DFT (PBEsol) gives tetragonal CdY₂ScN (space group No. 123) (with the lattice vectors of MgY₂ScN) an electronic density of states near the Fermi level (within about 0.2 eV) of 0.746 states/eV per atom, a polarization-averaged intraband plasma energy of 2.339 eV, an in-plane Drude plasma frequency of 2.271 eV, a Drude plasma energy ħω_p along the c axis of 2.470 eV, a ρ0λ averaged over transport directions of 20.53 10⁻¹⁶ Ω m² and a ρλ figure of merit for basal-plane transport of 22.06 10⁻¹⁶ Ω m².